Computed values

Task: estimate the OFR2 result for the (0001) surface of Pd3NiSb8 (space group R-3) (7.4 Å film).
Answer: density of electronic states g(E) within roughly 0.2 eV on either side of the Fermi level 0.708 states/eV per atom